Relaxed structures from a DFT study of B at the coincidence interface of Ru(0001) with β-Si3N4(0001)

They can include metastable forms and reference structures, such as a clean host or a free molecule. Learned potentials proposed many of the starting structures, and made any amorphous part.

A periodic cell (BN96Ru150Si72), relaxed in r2SCAN with the first 67 atoms held:
319
Lattice="13.5215 0 0 -6.7608 11.71 0 0 0 24.551" pbc="T T T"
Ru 2.24 0.791 0.638
Ru 4.955 5.45 0.638
Ru -3.128 5.488 0.618
Ru -0.438 5.472 0.638
Ru 6.314 7.772 0.618
Ru -3.189 10.163 0.618
Ru 4.944 0.763 0.735
Ru -0.457 0.888 0.662
Ru -1.814 3.144 0.735
Ru 6.22 3.066 0.662
Ru 9.002 3.11 0.68
Ru 7.588 5.405 0.707
Ru -1.715 7.775 0.707
Ru 0.995 7.759 0.662
Ru 3.627 7.806 0.735
Ru -0.434 10.147 0.68
Ru -5.877 10.243 0.707
Ru 4.95 10.166 0.68
Ru 7.614 0.785 0.839
Ru 10.392 0.82 0.839
Ru 3.578 3.05 0.823
Ru 0.849 3.183 0.823
Ru 2.329 5.48 0.823
Ru -4.508 7.808 0.788
Ru 2.273 10.108 0.839
N 11.282 1.07 21.818
N 2.063 1.39 21.819
N 6.953 1.432 21.818
N 4.525 4.998 21.819
N 0.169 5.326 21.819
N 8.827 5.316 21.804
N -2.257 8.893 21.804
N 2.044 9.211 21.818
N 6.948 9.215 21.804
Si 9.543 3.704 21.879
Si -1.563 5.524 21.944
Si 5.563 6.399 21.944
Si 5.194 9.401 21.879
Si -1.219 10.318 21.879
Si -4.003 11.5 21.944
N 4.497 0.027 22.009
Si 5.221 1.648 21.953
Si -1.186 2.462 21.953
N -2.228 3.9 22.009
Si 2.723 7.603 21.953
N 4.488 7.787 22.009
N 9.013 0.001 23.216
Si 10.805 0.17 23.215
Si 7.971 1.469 23.215
N 8.974 2.833 23.203
N 2.252 3.904 23.213
Si 8.375 6.158 23.232
N -4.508 7.808 23.184
Si -2.761 8.08 23.232
Si 7.904 9.185 23.232
Si 1.502 10.075 23.215
N -0.181 10.261 23.203
N 4.724 10.329 23.203
Si 1.597 2.174 23.281
Si 4.079 4.202 23.281
Si 1.082 5.337 23.281
N -0.166 2.264 23.372
N 4.882 2.631 23.372
N -2.109 6.414 23.38
N 6.606 6.427 23.38
N 2.041 6.818 23.372
N -4.501 10.583 23.38
Ru 10.341 3.922 2.736
Ru 4.986 8.602 2.736
Ru -1.804 10.901 2.736
Ru 0.915 1.542 2.779
Ru 3.597 1.51 2.807
Ru 6.29 1.57 2.788
Ru 11.736 1.579 2.788
Ru -0.493 3.939 2.808
Ru 2.254 3.905 2.819
Ru 4.968 3.926 2.78
Ru 7.651 3.89 2.761
Ru -1.826 6.236 2.844
Ru 0.879 6.246 2.78
Ru 9.012 6.203 2.756
Ru 3.657 6.265 2.809
Ru 6.313 6.271 2.843
Ru -3.116 8.608 2.757
Ru -0.431 8.588 2.762
Ru 2.259 8.567 2.786
Ru 7.625 8.614 2.756
Ru -4.487 10.917 2.843
Ru 6.301 10.948 2.761
Ru 8.995 1.581 2.865
Ru 0.896 10.904 2.864
Ru 3.632 10.941 2.864
Ru 2.25 0.778 4.909
Ru 4.962 0.773 4.936
Ru 7.65 0.778 4.936
Ru 10.367 0.793 4.935
Ru 13.067 0.783 4.927
Ru 0.887 3.117 4.925
Ru 3.618 3.116 4.927
Ru 6.31 3.121 4.928
Ru 9.016 3.143 4.922
Ru 11.707 3.122 4.936
Ru -0.452 5.47 4.909
Ru 2.253 5.481 4.927
Ru 4.962 5.464 4.91
Ru 7.666 5.458 4.904
Ru 10.356 5.455 4.921
Ru -4.508 7.808 4.903
Ru -1.801 7.817 4.902
Ru 0.903 7.807 4.928
Ru 3.609 7.818 4.935
Ru 6.304 7.819 4.92
Ru -3.144 10.146 4.92
Ru -0.47 10.143 4.923
Ru 2.26 10.141 4.935
Ru 4.972 10.136 4.922
Ru 7.651 10.149 4.904
Ru 2.255 3.906 7.044
Ru 9.02 6.266 7.045
Ru -3.171 8.585 7.045
Ru 7.677 8.577 7.045
Ru 0.9 1.568 7.092
Ru 3.611 1.582 7.095
Ru 6.314 1.584 7.096
Ru 9.022 1.565 7.099
Ru 11.74 1.554 7.097
Ru -0.435 3.891 7.095
Ru 4.956 3.9 7.09
Ru 7.667 3.902 7.065
Ru 10.379 3.889 7.067
Ru 0.908 6.248 7.091
Ru 3.589 6.242 7.094
Ru 6.319 6.242 7.076
Ru -1.799 6.256 7.075
Ru -0.449 8.594 7.063
Ru 2.238 8.581 7.096
Ru 4.941 8.588 7.069
Ru -4.512 10.929 7.076
Ru -1.795 10.949 7.067
Ru 0.899 10.935 7.096
Ru 3.606 10.927 7.098
Ru 6.306 10.93 7.061
Ru 10.357 5.475 9.146
Ru 6.323 7.811 9.147
Ru -3.159 10.135 9.147
Ru -0.429 0.746 9.248
Ru 2.248 0.803 9.159
Ru 7.668 0.793 9.218
Ru 10.374 0.773 9.219
Ru 4.963 0.853 9.214
Ru -1.744 3.085 9.213
Ru 9.018 3.135 9.183
Ru 6.33 3.16 9.248
Ru -0.429 5.459 9.16
Ru 4.942 5.451 9.159
Ru 7.724 5.461 9.153
Ru -4.508 7.808 9.235
Ru 0.861 7.808 9.248
Ru 3.541 7.776 9.213
Ru -1.829 7.861 9.151
Ru -0.464 10.147 9.183
Ru 2.241 10.148 9.218
Ru 4.966 10.142 9.183
Ru 7.627 10.099 9.152
Ru 0.903 3.091 9.263
Ru 3.635 3.141 9.264
Ru 2.224 5.482 9.264
Ru -1.841 6.28 11.113
Ru 6.364 6.266 11.113
Ru -4.517 10.878 11.113
Ru 10.502 3.912 11.215
Ru 4.898 8.472 11.215
Ru -1.873 11.04 11.213
Ru 11.738 1.427 11.293
Ru 9.04 1.522 11.303
Ru 6.421 1.648 11.293
Ru 2.254 3.903 11.258
Ru 7.691 3.999 11.322
Ru 9.045 6.185 11.311
Ru -3.111 8.643 11.312
Ru -0.546 8.57 11.314
Ru 2.129 8.641 11.294
Ru 7.595 8.597 11.312
Ru 3.559 10.933 11.302
Ru 6.38 10.859 11.317
Ru 0.924 10.972 11.303
Ru 0.969 1.506 11.36
Ru 3.568 1.663 11.389
Ru -0.338 3.899 11.391
Ru 4.977 3.991 11.357
Ru 0.825 6.223 11.359
Ru 3.541 6.16 11.386
B 9.015 0.004 12.779
N 2.1 1.383 13.229
N 4.515 5.033 13.229
N 0.146 5.298 13.227
N 8.672 5.255 13.225
N -2.127 8.789 13.226
N 6.976 9.38 13.226
Si 5.043 1.583 13.335
Si -1.151 2.651 13.335
Si 9.388 3.684 13.297
Si -1.591 5.591 13.283
Si 5.637 6.389 13.282
Si 2.87 7.482 13.335
Si 5.259 9.543 13.297
Si -1.125 10.194 13.297
Si -4.047 11.443 13.282
N 11.465 1.214 13.352
N 6.74 1.514 13.352
N 11.146 3.972 13.362
N 4.628 7.877 13.362
N 2.085 8.987 13.353
N -2.254 11.573 13.361
N 9.015 0.002 14.296
N 2.254 3.905 14.52
Si 10.892 0.267 14.614
Si 7.846 1.493 14.615
Si 1.586 2.296 14.628
Si 3.981 4.131 14.628
Si 1.194 5.287 14.627
Si 8.288 6.197 14.628
N -4.507 7.808 14.56
Si -2.75 7.984 14.628
Si 7.983 9.242 14.629
Si 1.546 9.955 14.615
N 8.949 2.831 14.729
N -2.047 6.399 14.745
N 6.564 6.381 14.746
N -0.164 10.241 14.728
N 4.737 10.352 14.728
N -4.518 10.643 14.746
N 4.615 2.497 14.752
N -0.146 2.565 14.752
N 2.291 6.654 14.751
N 4.51 0.002 16.116
N 11.281 1.06 16.115
N 2.021 1.426 16.105
N 6.964 1.434 16.115
Si 5.196 1.625 16.147
Si -1.192 2.496 16.147
Si 9.506 3.723 16.128
N 11.266 3.902 16.116
N 4.516 4.943 16.105
N 0.223 5.346 16.105
N 8.786 5.333 16.092
Si -1.536 5.52 16.144
Si 5.546 6.378 16.144
Si 2.756 7.594 16.147
N 4.505 7.81 16.116
N -2.249 8.848 16.092
N 2.037 9.22 16.115
N 6.985 9.243 16.092
Si 5.231 9.424 16.127
Si -1.216 10.276 16.127
Si -4.012 11.526 16.145
N 9.014 0.001 17.462
Si 10.777 0.189 17.535
Si 7.969 1.434 17.535
Si 1.54 2.288 17.543
N 2.253 3.905 17.52
Si 4.01 4.096 17.542
Si 1.209 5.331 17.542
Si 8.298 6.194 17.529
N -4.508 7.808 17.517
Si -2.752 7.995 17.529
Si 7.974 9.235 17.529
Si 1.534 10.09 17.535
N -0.22 2.461 17.589
N 4.739 2.485 17.589
N 8.999 2.869 17.557
N -2.017 6.385 17.58
N 6.536 6.362 17.581
N 2.239 6.768 17.588
N -0.223 10.265 17.557
N 4.744 10.29 17.557
N -4.521 10.677 17.581
N 4.505 0.003 19.03
N 11.281 1.035 18.977
N 2.017 1.423 18.985
N 6.985 1.448 18.977
Si 5.221 1.619 19.029
Si -1.21 2.477 19.029
Si 9.512 3.718 18.994
N -2.252 3.906 19.03
N 4.52 4.941 18.985
N 0.221 5.35 18.985
N 8.776 5.327 18.968
Si -1.538 5.522 19.024
Si 5.549 6.379 19.024
Si 2.748 7.617 19.029
N 4.506 7.805 19.03
N -2.241 8.843 18.968
N 2.014 9.231 18.977
N 6.984 9.254 18.968
Si 5.222 9.421 18.994
Si -1.215 10.285 18.994
Si -4.013 11.523 19.024
N 9.013 0.001 20.423
Si 10.777 0.181 20.408
Si 7.976 1.438 20.409
Si 1.538 2.287 20.42
N 9.017 2.867 20.42
N 2.252 3.905 20.44
Si 4.011 4.095 20.42
Si 1.208 5.332 20.42
Si 8.297 6.196 20.398
N -4.508 7.808 20.416
Si -2.754 7.993 20.398
Si 7.975 9.235 20.398
Si 1.527 10.094 20.409
N -0.231 10.281 20.42
N 4.733 10.275 20.42
N -0.218 2.461 20.47
N 4.738 2.487 20.47
N -2.03 6.383 20.466
N 6.54 6.375 20.466
N 2.238 6.766 20.47
N -4.513 10.666 20.466

A periodic cell (BN96Ru150Si72), relaxed in r2SCAN with the first 67 atoms held:
319
Lattice="13.5215 0 0 -6.7608 11.71 0 0 0 24.551" pbc="T T T"
Ru 2.24 0.791 0.638
Ru 4.955 5.45 0.638
Ru -3.128 5.488 0.618
Ru -0.438 5.472 0.638
Ru 6.314 7.772 0.618
Ru -3.189 10.163 0.618
Ru 4.944 0.763 0.735
Ru -0.457 0.888 0.662
Ru -1.814 3.144 0.735
Ru 6.22 3.066 0.662
Ru 9.002 3.11 0.68
Ru 7.588 5.405 0.707
Ru -1.715 7.775 0.707
Ru 0.995 7.759 0.662
Ru 3.627 7.806 0.735
Ru -0.434 10.147 0.68
Ru -5.877 10.243 0.707
Ru 4.95 10.166 0.68
Ru 7.614 0.785 0.839
Ru 10.392 0.82 0.839
Ru 3.578 3.05 0.823
Ru 0.849 3.183 0.823
Ru 2.329 5.48 0.823
Ru -4.508 7.808 0.788
Ru 2.273 10.108 0.839
N 11.282 1.07 21.818
N 2.063 1.39 21.819
N 6.953 1.432 21.818
N 4.525 4.998 21.819
N 0.169 5.326 21.819
N 8.827 5.316 21.804
N -2.257 8.893 21.804
N 2.044 9.211 21.818
N 6.948 9.215 21.804
Si 9.543 3.704 21.879
Si -1.563 5.524 21.944
Si 5.563 6.399 21.944
Si 5.194 9.401 21.879
Si -1.219 10.318 21.879
Si -4.003 11.5 21.944
N 4.497 0.027 22.009
Si 5.221 1.648 21.953
Si -1.186 2.462 21.953
N -2.228 3.9 22.009
Si 2.723 7.603 21.953
N 4.488 7.787 22.009
N 9.013 0.001 23.216
Si 10.805 0.17 23.215
Si 7.971 1.469 23.215
N 8.974 2.833 23.203
N 2.252 3.904 23.213
Si 8.375 6.158 23.232
N -4.508 7.808 23.184
Si -2.761 8.08 23.232
Si 7.904 9.185 23.232
Si 1.502 10.075 23.215
N -0.181 10.261 23.203
N 4.724 10.329 23.203
Si 1.597 2.174 23.281
Si 4.079 4.202 23.281
Si 1.082 5.337 23.281
N -0.166 2.264 23.372
N 4.882 2.631 23.372
N -2.109 6.414 23.38
N 6.606 6.427 23.38
N 2.041 6.818 23.372
N -4.501 10.583 23.38
Ru 10.338 3.926 2.737
Ru 4.982 8.604 2.732
Ru -1.807 10.906 2.735
Ru 3.593 1.516 2.807
Ru 0.912 1.551 2.778
Ru 6.285 1.576 2.786
Ru 11.731 1.589 2.787
Ru -0.496 3.947 2.804
Ru 2.251 3.91 2.82
Ru 4.964 3.932 2.779
Ru 7.647 3.896 2.761
Ru -1.83 6.242 2.842
Ru 9.008 6.208 2.755
Ru 0.874 6.25 2.779
Ru 3.652 6.267 2.805
Ru 6.309 6.275 2.839
Ru -3.118 8.613 2.753
Ru -0.436 8.593 2.762
Ru 2.251 8.57 2.781
Ru 7.624 8.617 2.755
Ru -4.487 10.924 2.837
Ru 6.296 10.953 2.764
Ru 8.989 1.592 2.859
Ru 0.887 10.908 2.859
Ru 3.627 10.948 2.853
Ru 2.239 0.798 4.909
Ru 4.953 0.783 4.936
Ru 7.634 0.79 4.926
Ru 10.364 0.817 4.922
Ru 13.059 0.797 4.91
Ru 0.879 3.13 4.926
Ru 3.609 3.128 4.929
Ru 6.301 3.132 4.927
Ru 11.698 3.139 4.935
Ru 9.005 3.158 4.921
Ru -0.463 5.483 4.909
Ru 2.243 5.491 4.923
Ru 4.955 5.475 4.91
Ru 7.657 5.469 4.904
Ru 10.347 5.468 4.919
Ru -4.508 7.814 4.899
Ru -1.81 7.828 4.903
Ru 0.89 7.818 4.923
Ru 3.593 7.821 4.92
Ru 6.296 7.824 4.904
Ru 2.24 10.142 4.92
Ru 4.957 10.147 4.906
Ru -3.145 10.153 4.915
Ru -0.482 10.153 4.921
Ru 7.647 10.164 4.895
Ru 2.244 3.924 7.048
Ru 9.008 6.279 7.048
Ru 4.931 8.576 7.023
Ru 7.659 8.568 7.001
Ru -4.495 10.97 7.034
Ru 3.555 10.969 7.018
Ru 6.285 10.951 7.031
Ru 0.892 1.586 7.093
Ru 3.596 1.605 7.099
Ru 6.296 1.603 7.09
Ru 9.003 1.589 7.075
Ru 11.726 1.567 7.087
Ru -0.443 3.915 7.086
Ru 4.944 3.919 7.088
Ru 7.655 3.927 7.065
Ru 10.361 3.914 7.073
Ru -1.816 6.275 7.082
Ru 0.894 6.268 7.09
Ru 3.574 6.257 7.087
Ru 6.306 6.271 7.082
Ru -3.188 8.603 7.053
Ru -0.469 8.619 7.075
Ru 2.217 8.599 7.082
Ru 0.877 10.949 7.08
Ru -1.812 10.958 7.074
Ru 7.655 10.116 9.029
Ru 4.847 10.136 9.073
Ru 13.09 0.742 9.219
Ru 2.224 0.838 9.176
Ru 7.647 0.817 9.199
Ru 10.341 0.799 9.186
Ru 4.941 0.875 9.22
Ru -1.757 3.12 9.188
Ru 9.001 3.139 9.198
Ru 6.313 3.186 9.242
Ru -0.449 5.487 9.165
Ru 4.933 5.48 9.159
Ru 7.709 5.489 9.161
Ru 10.336 5.496 9.159
Ru 3.527 7.801 9.211
Ru -1.851 7.886 9.163
Ru 6.298 7.875 9.153
Ru -3.191 10.166 9.159
Ru -0.47 10.187 9.221
Ru 2.211 10.174 9.211
Ru 0.892 3.106 9.271
Ru 3.623 3.165 9.264
Ru 2.211 5.503 9.259
Ru 0.84 7.834 9.251
Ru 8.972 7.842 9.254
B 6.233 10.408 10.52
Ru -1.861 6.292 11.136
Ru 6.352 6.323 11.107
Ru -4.582 10.927 11.138
Ru 11.697 1.458 11.214
Ru 9.016 1.569 11.248
Ru 10.493 3.913 11.213
Ru 3.54 10.987 11.229
Ru -1.937 11.06 11.224
Ru 6.406 1.663 11.276
Ru 2.247 3.934 11.261
Ru 4.967 4.03 11.339
Ru 7.678 4.036 11.321
Ru 3.547 6.233 11.323
Ru 9.025 6.219 11.315
Ru -0.572 8.591 11.34
Ru 4.874 8.558 11.255
Ru -3.143 8.66 11.315
Ru 2.116 8.687 11.289
Ru 0.945 11.024 11.268
Ru 3.574 1.705 11.414
Ru -0.356 3.932 11.354
Ru 0.82 6.244 11.362
Ru 7.518 8.76 11.351
Ru 0.978 1.598 11.467
Ru 6.377 11.163 12.279
N 4.547 4.968 13.235
N 8.704 5.234 13.232
N 0.176 5.276 13.224
N -2.129 8.741 13.221
N 11.667 0.916 13.3
N 6.834 1.337 13.316
N 2.184 1.403 13.252
Si 5.122 1.509 13.337
Si -1.082 2.504 13.292
Si 9.416 3.664 13.299
Si -1.567 5.51 13.284
Si 5.646 6.321 13.286
Si 2.826 7.509 13.322
N 2.159 9.085 13.327
Si -1.133 10.145 13.303
Si -4.046 11.429 13.301
N 11.201 3.856 13.36
N 4.602 7.791 13.363
N 6.987 9.304 13.362
N -2.247 11.528 13.365
Si 5.264 9.405 13.461
N 2.285 3.89 14.547
N 2.301 11.689 14.526
Si 10.823 0.175 14.644
Si 7.943 1.356 14.617
Si 4.023 4.078 14.628
Si 1.216 5.271 14.63
Si 8.305 6.162 14.64
N -4.476 7.764 14.6
Si -2.721 7.928 14.633
Si 1.623 10.042 14.627
Si 1.622 2.284 14.651
N -0.122 2.507 14.743
N 4.693 2.454 14.733
N 8.978 2.781 14.706
N -2.032 6.337 14.737
N 6.578 6.35 14.748
N 2.27 6.674 14.735
Si 8.027 9.192 14.717
N -0.133 10.211 14.704
N 4.684 10.255 14.82
N -4.501 10.62 14.77
N 11.309 1.023 16.106
N 2.056 1.408 16.121
N 6.999 1.395 16.109
Si 5.246 1.593 16.149
Si -1.174 2.453 16.141
Si 9.522 3.679 16.119
N 11.285 3.862 16.116
N 4.536 4.906 16.103
N 0.241 5.312 16.106
N 8.799 5.293 16.098
Si -1.518 5.478 16.147
Si 2.756 7.586 16.149
N 4.518 7.766 16.142
N -2.216 8.81 16.084
N 2.052 9.203 16.119
Si -1.179 10.246 16.114
N -2.221 11.682 16.121
Si 5.561 6.341 16.151
N 7.001 9.209 16.151
Si 5.237 9.378 16.2
Si -3.979 11.505 16.164
Si 10.79 0.175 17.543
Si 7.986 1.404 17.539
N 2.269 3.885 17.532
Si 4.027 4.07 17.543
Si 1.224 5.31 17.547
Si 8.315 6.167 17.532
N -4.487 7.784 17.532
Si -2.729 7.971 17.527
Si 1.557 10.07 17.539
N 2.273 11.689 17.523
Si 1.557 2.269 17.552
N -0.202 2.44 17.588
N 4.76 2.462 17.582
N 9.016 2.842 17.558
N 6.553 6.336 17.585
N -2.002 6.359 17.575
N 2.249 6.749 17.59
Si 7.996 9.213 17.57
N -0.204 10.243 17.555
N 4.757 10.272 17.599
N -4.499 10.657 17.598
N 11.296 1.027 18.981
N 2.029 1.41 18.996
N 6.994 1.437 18.979
Si 5.234 1.607 19.03
Si -1.198 2.466 19.027
Si 9.524 3.7 18.992
N -2.241 3.892 19.031
N 4.531 4.926 18.983
N 0.231 5.335 18.987
N 8.789 5.31 18.974
Si -1.528 5.507 19.025
Si 5.56 6.364 19.025
Si 2.757 7.602 19.032
N 4.518 7.79 19.042
N -2.225 8.828 18.964
N 2.023 9.211 18.986
N 6.995 9.238 18.994
Si 5.233 9.406 19.022
Si -1.201 10.273 18.988
Si -3.997 11.512 19.035
N -2.243 11.701 19.035
Si 10.779 0.179 20.41
Si 7.981 1.431 20.411
Si 1.542 2.283 20.422
N 9.023 2.859 20.423
N 2.258 3.899 20.445
Si 4.016 4.089 20.419
Si 1.213 5.325 20.423
Si 8.303 6.189 20.397
N -4.499 7.8 20.422
Si -2.745 7.987 20.397
Si 7.987 9.226 20.414
Si 1.532 10.088 20.407
N -0.226 10.275 20.421
N 4.734 10.273 20.431
N 2.257 11.705 20.438
N -0.212 2.458 20.473
N 4.742 2.481 20.468
N -2.024 6.376 20.464
N 6.547 6.366 20.47
N 2.243 6.756 20.475
N -4.503 10.658 20.475

A periodic cell (BN96Ru150Si72), relaxed in r2SCAN with the first 67 atoms held:
319
Lattice="13.5215 0 0 -6.7608 11.71 0 0 0 24.551" pbc="T T T"
Ru 2.24 0.791 0.638
Ru 4.955 5.45 0.638
Ru -3.128 5.488 0.618
Ru -0.438 5.472 0.638
Ru 6.314 7.772 0.618
Ru -3.189 10.163 0.618
Ru 4.944 0.763 0.735
Ru -0.457 0.888 0.662
Ru -1.814 3.144 0.735
Ru 6.22 3.066 0.662
Ru 9.002 3.11 0.68
Ru 7.588 5.405 0.707
Ru -1.715 7.775 0.707
Ru 0.995 7.759 0.662
Ru 3.627 7.806 0.735
Ru -0.434 10.147 0.68
Ru -5.877 10.243 0.707
Ru 4.95 10.166 0.68
Ru 7.614 0.785 0.839
Ru 10.392 0.82 0.839
Ru 3.578 3.05 0.823
Ru 0.849 3.183 0.823
Ru 2.329 5.48 0.823
Ru -4.508 7.808 0.788
Ru 2.273 10.108 0.839
N 11.282 1.07 21.818
N 2.063 1.39 21.819
N 6.953 1.432 21.818
N 4.525 4.998 21.819
N 0.169 5.326 21.819
N 8.827 5.316 21.804
N -2.257 8.893 21.804
N 2.044 9.211 21.818
N 6.948 9.215 21.804
Si 9.543 3.704 21.879
Si -1.563 5.524 21.944
Si 5.563 6.399 21.944
Si 5.194 9.401 21.879
Si -1.219 10.318 21.879
Si -4.003 11.5 21.944
N 4.497 0.027 22.009
Si 5.221 1.648 21.953
Si -1.186 2.462 21.953
N -2.228 3.9 22.009
Si 2.723 7.603 21.953
N 4.488 7.787 22.009
N 9.013 0.001 23.216
Si 10.805 0.17 23.215
Si 7.971 1.469 23.215
N 8.974 2.833 23.203
N 2.252 3.904 23.213
Si 8.375 6.158 23.232
N -4.508 7.808 23.184
Si -2.761 8.08 23.232
Si 7.904 9.185 23.232
Si 1.502 10.075 23.215
N -0.181 10.261 23.203
N 4.724 10.329 23.203
Si 1.597 2.174 23.281
Si 4.079 4.202 23.281
Si 1.082 5.337 23.281
N -0.166 2.264 23.372
N 4.882 2.631 23.372
N -2.109 6.414 23.38
N 6.606 6.427 23.38
N 2.041 6.818 23.372
N -4.501 10.583 23.38
Ru 10.339 3.914 2.736
Ru 4.982 8.597 2.735
Ru -1.808 10.893 2.735
Ru 0.913 1.534 2.777
Ru 3.591 1.499 2.805
Ru 6.285 1.561 2.785
Ru 11.734 1.572 2.788
Ru -0.496 3.935 2.807
Ru 2.25 3.899 2.819
Ru 4.962 3.917 2.776
Ru 7.646 3.883 2.757
Ru -1.828 6.228 2.847
Ru 0.873 6.239 2.78
Ru 9.009 6.196 2.756
Ru 3.652 6.259 2.808
Ru 6.307 6.263 2.838
Ru -3.119 8.601 2.756
Ru -0.434 8.579 2.769
Ru 2.255 8.56 2.785
Ru 7.623 8.605 2.757
Ru -4.49 10.907 2.846
Ru 6.298 10.94 2.764
Ru 8.991 1.573 2.86
Ru 0.89 10.892 2.861
Ru 3.63 10.931 2.862
Ru 2.241 0.762 4.91
Ru 4.95 0.753 4.933
Ru 7.637 0.761 4.925
Ru 10.364 0.777 4.928
Ru 13.061 0.766 4.927
Ru 0.878 3.101 4.922
Ru 3.605 3.097 4.923
Ru 6.296 3.101 4.916
Ru 9.007 3.125 4.915
Ru 11.701 3.106 4.936
Ru 4.953 5.447 4.904
Ru 7.656 5.444 4.897
Ru 10.347 5.437 4.913
Ru -0.461 5.457 4.921
Ru 2.244 5.463 4.927
Ru -1.808 7.8 4.909
Ru 0.894 7.79 4.933
Ru 3.602 7.802 4.935
Ru 6.295 7.807 4.918
Ru 9.005 7.791 4.909
Ru -3.154 10.128 4.932
Ru -0.479 10.122 4.921
Ru 2.253 10.12 4.94
Ru 4.966 10.12 4.925
Ru 7.643 10.132 4.907
Ru 2.238 3.881 7.046
Ru 7.652 3.87 7.04
Ru 9.01 6.234 7.032
Ru -3.174 8.552 7.048
Ru 0.888 1.544 7.09
Ru 6.299 1.546 7.08
Ru 9.011 1.519 7.075
Ru 11.727 1.523 7.087
Ru 3.594 1.555 7.089
Ru -0.448 3.872 7.092
Ru 4.934 3.877 7.078
Ru 10.365 3.859 7.061
Ru -1.817 6.232 7.086
Ru 0.895 6.223 7.093
Ru 3.578 6.221 7.091
Ru 6.298 6.22 7.064
Ru 7.667 8.547 7.053
Ru -0.472 8.565 7.084
Ru 2.227 8.555 7.09
Ru 4.931 8.565 7.071
Ru -4.526 10.903 7.085
Ru -1.809 10.91 7.069
Ru 0.882 10.9 7.083
Ru 3.591 10.897 7.093
Ru 6.29 10.9 7.071
Ru 7.685 5.41 9.108
Ru 10.32 5.421 9.13
Ru 7.643 0.75 9.2
Ru 10.369 0.728 9.217
Ru 13.078 0.714 9.249
Ru 2.232 0.776 9.165
Ru 4.942 0.808 9.205
Ru -1.755 3.054 9.202
Ru 6.286 3.118 9.184
Ru 8.995 3.059 9.155
Ru -0.452 5.437 9.174
Ru 2.223 5.447 9.249
Ru 4.926 5.419 9.153
Ru 3.524 7.745 9.22
Ru -1.826 7.828 9.209
Ru 6.304 7.779 9.152
Ru 9 7.764 9.237
Ru -3.173 10.095 9.151
Ru -0.464 10.11 9.197
Ru 2.211 10.109 9.225
Ru 4.932 10.118 9.216
Ru 7.605 10.065 9.153
Ru 0.876 3.068 9.265
Ru 3.612 3.113 9.256
Ru 0.827 7.783 9.252
Ru 6.367 6.212 11.103
Ru -4.537 10.858 11.116
Ru 9.01 1.455 11.233
Ru 10.428 3.808 11.161
Ru 7.705 3.856 11.219
Ru -1.92 6.195 11.196
Ru 4.892 8.432 11.222
Ru -1.903 10.997 11.208
Ru 11.705 1.394 11.293
Ru 0.957 1.492 11.347
Ru 6.4 1.607 11.266
Ru 2.238 3.876 11.254
Ru 8.951 6.141 11.262
Ru 0.862 6.184 11.309
Ru -3.159 8.633 11.297
Ru 2.107 8.621 11.301
Ru 7.595 8.551 11.312
Ru 6.367 10.828 11.339
Ru 0.896 10.933 11.282
Ru 3.53 10.885 11.277
Ru 3.566 1.622 11.351
Ru -0.379 3.895 11.394
Ru 4.965 3.957 11.366
Ru 3.54 6.13 11.392
Ru -0.605 8.445 11.649
B -2.936 5.347 12.935
N 2.08 1.421 13.211
Si 9.021 3.709 13.246
N 4.538 5.054 13.226
Si -0.979 6.534 13.231
N -2.139 8.848 13.237
N 7.03 9.395 13.222
N 6.822 1.306 13.321
N 11.304 1.266 13.326
Si 5.125 1.572 13.32
Si -1.306 2.727 13.314
N 10.853 3.927 13.25
N 0.298 5.395 13.254
Si 5.694 6.386 13.274
Si 2.937 7.578 13.34
N 2.22 9.145 13.34
Si 5.317 9.563 13.301
Si -1.084 10.251 13.319
Si -4.047 11.494 13.268
N 9.145 5.535 13.379
N 4.698 7.894 13.365
N -2.252 11.595 13.352
N 2.296 3.916 14.535
N 9.037 0.027 14.573
Si 10.786 0.291 14.625
Si 7.896 1.378 14.646
Si 1.547 2.333 14.601
Si 4.03 4.133 14.617
N -4.46 7.934 14.649
Si 8.002 9.332 14.648
Si 1.637 10.086 14.644
N 4.71 2.518 14.718
N -0.203 2.601 14.691
N 8.784 2.9 14.737
Si 1.299 5.329 14.655
Si 8.398 6.336 14.714
N 6.655 6.37 14.728
N -1.841 6.61 14.749
N 2.343 6.733 14.746
Si -2.733 8.123 14.703
N -0.127 10.258 14.745
N 4.773 10.4 14.705
N -4.504 10.717 14.743
N -2.255 3.96 16.041
N 4.522 0.05 16.117
N 11.276 1.104 16.113
N 6.968 1.404 16.137
N 2.006 1.471 16.085
Si 5.234 1.655 16.148
Si -1.202 2.528 16.123
Si 9.495 3.76 16.101
N 4.555 4.962 16.094
N 0.277 5.366 16.099
N 8.851 5.409 16.129
Si -1.476 5.564 16.105
Si 5.597 6.395 16.133
N 4.559 7.837 16.11
N -2.242 8.95 16.146
N 2.079 9.252 16.133
N 7.005 9.293 16.095
Si 5.25 9.471 16.116
Si -1.173 10.348 16.149
Si -3.998 11.583 16.145
Si 2.8 7.643 16.16
N 9.033 0.028 17.537
Si 10.788 0.226 17.535
Si 7.98 1.448 17.543
Si 1.543 2.323 17.534
N 9.004 2.902 17.541
N 2.276 3.933 17.524
Si 4.032 4.121 17.537
Si 1.239 5.359 17.549
N -4.486 7.846 17.543
Si -2.728 8.033 17.549
Si 7.991 9.274 17.534
N -0.218 2.504 17.57
N 4.754 2.512 17.584
Si 8.326 6.231 17.565
N -1.983 6.418 17.554
N 6.563 6.382 17.585
N 2.273 6.79 17.588
Si 1.567 10.117 17.553
N -0.194 10.298 17.579
N 4.759 10.322 17.552
N -4.511 10.718 17.574
N 4.513 0.022 19.031
N 11.299 1.056 18.983
N 2.019 1.446 18.976
N 6.991 1.474 18.983
Si 5.231 1.64 19.027
Si -1.2 2.498 19.021
Si 9.522 3.733 18.987
N -2.242 3.927 19.009
N 4.535 4.959 18.986
N 8.794 5.347 18.984
N 0.235 5.371 18.98
Si -1.526 5.542 19.006
Si 5.561 6.398 19.023
Si 2.763 7.633 19.036
N 4.521 7.824 19.029
N -2.222 8.862 18.987
N 2.028 9.241 18.99
N 6.994 9.275 18.966
Si 5.231 9.443 18.987
Si -1.2 10.307 19.004
Si -4.005 11.547 19.023
N 9.02 0.011 20.44
Si 10.782 0.191 20.405
Si 7.981 1.447 20.411
Si 1.542 2.297 20.42
N 9.026 2.876 20.413
N 2.257 3.914 20.44
Si 4.016 4.104 20.416
Si 1.212 5.341 20.421
Si 8.301 6.207 20.41
N -4.504 7.818 20.423
Si -2.748 7.998 20.402
Si 7.979 9.245 20.399
Si 1.535 10.105 20.416
N -0.222 10.294 20.43
N 4.738 10.284 20.419
N -0.214 2.476 20.469
N 4.739 2.495 20.471
N -2.024 6.388 20.46
N 6.546 6.384 20.47
N 2.246 6.77 20.47
N -4.509 10.678 20.461
